First-principles data

## MgSnCd₂O₄ (Pmm2)
PBE0@PBE results
calculated smallest valence-to-conduction band gap at the same k-point: 3.241 eV

## MgCaAsI (Pmm2), +2% (001) biaxial strain
AM05 results
calculated smallest valence-to-conduction band gap at the same k-point: 1.380 eV